Sn3SeTe2 (space group P-3m1), S substituting for Se, 1 in 4
functional: LDA
remark: doubtful: the cells may differ in a second way, such as a distortion that only some of them made, so their differences needn't come from the stated change
calculated energy gap between occupied and unoccupied states: 0.147 eV

cadmium oxide (CdO) (space group R3m), F<sub>O</sub> defect (site 1 of 3), 1 in 12
functional: r²SCAN
calculated energy gap between occupied and unoccupied states: 0.000 eV

La2FeSnO6 (space group R-3)
functional: HSE
remark: not the ground state
calculated energy gap between occupied and unoccupied states: 2.998 eV
highest spin moment of any atom: 3.603 μB

ordered Sc<sub>0.5</sub>In<sub>0.5</sub>N (space group Pmc2<sub>1</sub>), neutral Sc<sub>i</sub> defect, 32-atom cell
functional: GGA-PBEsol
calculated energy gap between occupied and unoccupied states: 0.000 eV

radium hafnium oxide (RaHfO<sub>3</sub>) (space group Pm-3m), neutral O<sub>i</sub> defect, 35-atom cell
functional: RS-DDH
calculated energy gap between occupied and unoccupied states: 3.407 eV
total spin magnetic moment of the cell: 2 μB
highest spin moment of any atom: 1.152 μB

magnesium chromium gallium sulfide (MgCrGaS<sub>4</sub>) (space group Imma), As<sub>S</sub> defect (next to 1 Cr, 2 Ga and 1 Mg), 1 in 16
functional: GGA-PBEsol
calculated energy gap between occupied and unoccupied states: 0.000 eV

Cd<sub>4</sub>Hg<sub>3</sub>Se<sub>3</sub>Te<sub>4</sub> (space group Cm), neutral V<sub>Se</sub> defect (site 2 of 3), 42-atom cell
functional: r²SCAN
calculated energy gap between occupied and unoccupied states: 0.015 eV

PbSSeSn (space group P2/m)
functional: BLYP
calculated energy gap between occupied and unoccupied states: 0.019 eV

Ge<sub>3</sub>Mg<sub>4</sub>O<sub>16</sub>Sn<sub>3</sub> (space group P3m1), neutral V<sub>Mg</sub> defect (site 2 of 4), 26-atom cell
functional: HSE
remark: doubtful: the k-mesh, or the interpolation on it, may be too coarse
calculated energy gap between occupied and unoccupied states: 0.146 eV

potassium tin iodide (KSn<sub>2</sub>I<sub>5</sub>) (space group Fmmm), Al<sub>Sn</sub> defect, 1 in 8
functional: GGA-PBEsol
calculated energy gap between occupied and unoccupied states: 0.419 eV

AsMoNb<sub>5</sub>P<sub>7</sub>Ta<sub>2</sub> (space group Cm), close pair
functional: SCAN+rVV10
calculated energy gap between occupied and unoccupied states: 0.000 eV

HgS<sub>2</sub>Te<sub>3</sub>Zn<sub>4</sub> (space group R3m), neutral V<sub>S</sub> defect (site 1 of 2), 40-atom cell
functional: r²SCAN
calculated energy gap between occupied and unoccupied states: 0.000 eV

Mn2CoAl (space group F-43m)
functional: OFR2
remark: doubtful: the moment doesn't fit the electron count, so bands are partly filled on this k-mesh
calculated energy gap between occupied and unoccupied states: 0.000 eV

chalcopyrite As<sub>2</sub>CdGe, Ca<sub>Cd</sub> defect, 1 in 10
functional: GGA-PBEsol
calculated energy gap between occupied and unoccupied states: 0.000 eV

Ge<sub>2</sub>Si<sub>7</sub>Sn<sub>3</sub> (space group Pm), Al<sub>Ge</sub> defect (next to 2 Si and 2 Sn), 1 in 4
functional: GGA-PBEsol
calculated energy gap between occupied and unoccupied states: 0.000 eV

AlNaP<sub>2</sub>S<sub>6</sub> (space group Fdd2), Br<sub>S</sub> defect (site 2 of 3), 1 in 24
functional: GGA-PBEsol
calculated energy gap between occupied and unoccupied states: 0.356 eV

Cd<sub>3</sub>PbSe<sub>2</sub>Te<sub>2</sub> (space group Pm), neutral Te<sub>Pb</sub> defect, 32-atom cell
functional: GGA-PBEsol
calculated energy gap between occupied and unoccupied states: 0.440 eV

ordered Sn<sub>0.125</sub>Ge<sub>0.4375</sub>Si<sub>0.4375</sub> (space group Pm), Pb<sub>Sn</sub> defect (next to 3 Ge and 1 Si), 1 in 4
functional: r²SCAN
calculated energy gap between occupied and unoccupied states: 0.000 eV

indium gallium aluminum phosphide (In<sub>6</sub>GaAlP<sub>8</sub>) (space group R3m), neutral Li<sub>i</sub> defect, 48-atom cell
functional: r²SCAN
calculated energy gap between occupied and unoccupied states: 0.000 eV

stannite-type CdCu<sub>2</sub>SnTe<sub>4</sub>, Se<sub>Te</sub> defect, 1 in 16
functional: M06-HF
calculated energy gap between occupied and unoccupied states: 5.491 eV

As<sub>2</sub>Ga<sub>7</sub>P<sub>3</sub>Sb<sub>2</sub> (space group Cm)
functional: GGA-PBEsol
calculated energy gap between occupied and unoccupied states: 0.000 eV

Cd4Hg3Te7 (space group Imm2), neutral Cd interstitial, 28-atom cell
functional: HSE
calculated energy gap between occupied and unoccupied states: 0.000 eV

Pb<sub>3</sub>S<sub>4</sub>SeSn<sub>2</sub> (space group C2), Ge<sub>Pb</sub> defect (site 3 of 3), 1 in 15
functional: LC-ωPBE
calculated energy gap between occupied and unoccupied states: 4.789 eV

BrClSr (space group Pm), neutral V<sub>Sr</sub> defect (next to 4 Br and 3 Cl), 24-atom cell
functional: HSE
calculated energy gap between occupied and unoccupied states: 2.820 eV

kesterite-type Cu<sub>2</sub>GeTe<sub>4</sub>Zn, Ir<sub>Cu</sub> defect (site 2 of 2), 1 in 8
functional: r²SCAN
calculated energy gap between occupied and unoccupied states: 0.000 eV

AtLaNiO<sub>6</sub> (space group P312), neutral H<sub>i</sub> defect, 27-atom cell
functional: SCAN0
calculated energy gap between occupied and unoccupied states: 1.920 eV
total spin magnetic moment of the cell: 1 μB

wurtzite AsGa (space group P6<sub>3</sub>mc), Pt<sub>Ga</sub> defect, 2.78% Pt
functional: r²SCAN
calculated energy gap between occupied and unoccupied states: 0.000 eV

C<sub>3</sub>N (space group Cmmm), S<sub>N</sub> defect, 6.25% S
functional: rVV10
calculated energy gap between occupied and unoccupied states: 0.000 eV

gallium aluminum phosphide (GaAl<sub>2</sub>P<sub>3</sub>) (space group P3m1), neutral Al<sub>P</sub> defect (site 2 of 6), 48-atom cell
functional: HSE
calculated energy gap between occupied and unoccupied states: 0.000 eV

lanthanum yttrium sulfide (La<sub>5</sub>Y<sub>3</sub>S<sub>8</sub>) (space group R-3m), Sr<sub>La</sub> defect (site 1 of 3), 1 in 10
functional: HSE
calculated energy gap between occupied and unoccupied states: 0.000 eV

chalcopyrite CuGaSe<sub>2</sub> (space group I-42d), Tl<sub>Ga</sub> defect, 25% Tl
functional: r²SCAN+rVV10
calculated energy gap between occupied and unoccupied states: 0.117 eV

ordered Hg<sub>0.25</sub>Zn<sub>0.75</sub>O (space group Pmn2<sub>1</sub>), N<sub>O</sub> defect (site 2 of 3), 1 in 16
functional: GGA-PBEsol
calculated energy gap between occupied and unoccupied states: 0.000 eV